Computed values

Task: estimate the PBE0-D3(BJ)//ωB97X-D3(BJ) result for gaseous Mo(CO)(NH3)⁻ (quartet, anion of: ammine(carbonyl)molybdenum).
Answer: E(sextet) − E(quartet) 0.21 eV

Task: estimate the r²SCAN-D4//ωB97X-D3(BJ) result for gaseous MnH(CO)4⁺ (quartet, cation of: tetracarbonylhydridomanganese) (remark: a ground state's spin is unsure).
Answer: E(sextet) − E(quartet) 0.97 eV and ΔE_elec (doublet − quartet) -0.24 eV